DFT results

We ran GGA-PBEsol on In3B2As5 in R3m and found that its lowest q = 0 optical phonon frequency ν_opt (minus sign if imaginary) is 28.22 1/cm.
When AgAl3Ti2 in P3m1 is calculated with MS0, the average DOS within approximately ±0.2 eV of the Fermi level is 0.608 states/eV per atom.
When β-Sn in I41/amd (+3% uniaxial strain along [110], other dimensions held) is calculated with GGA-PBEsol, the λep is 0.865 and the 300 K electron mean free path is 7.835 nm. As measured, unstrained Sn (I41/amd) has an electron–phonon coupling constant of 0.71 (point-contact (transport-like) lambda, free-electron model, point-contact spectroscopy).
We ran PET-OMat-S (machine-learned potential) on SrLaAuGa in F-43m (remark: without LO-TO splitting) and found that its highest optical phonon frequency at Γ is 128 1/cm.